Calculated properties

crystal	space group	case	theory	result
CdZn3Se2Te2	R3m, No. 160	+2.25% uniaxial strain along [11-20]	GGA-PBEsol	minimum optical phonon frequency ω_min at the Γ point (imaginary modes negative) 27.08 cm-1
BFCl2	Cmcm	-	PET-OMat-S+D3(BJ) (machine-learned potential)	minimum optical phonon frequency ω_min at the Γ point (imaginary modes negative) 35.47 cm-1
ZrTiV4	F-43m, No. 216	-	HSE	ΔHf 0.13 eV per atom
TiClI3	P6_3mc, No. 186	-	HSE06+D3	computed smallest direct gap 2.939 eV